According to rigid-ion Morse (force field), Ti2GeO6 in C2 (remark: doubtful) has a G_VRH of 18.60 GPa, a Hill-averaged Young's modulus of 52.44 GPa, a νH of 0.410, a longitudinal sound velocity vl (polycrystalline) of 6.782 km s⁻¹, a speed of sound (shear waves, polycrystal) of 2.654 km s⁻¹ and a Debye temperature (elastic) of 338.9 K. At the EAM (force field) level, PdNi2 in P-3m1 shows a G_VRH of 53.37 GPa, a Hill-averaged Young's modulus of 142.6 GPa, an elastic tensor component C11 of 233.1 GPa, an elastic tensor component C12 of 108.4 GPa, an elastic tensor component C13 of 92.14 GPa and an elastic tensor component C33 of 248.5 GPa.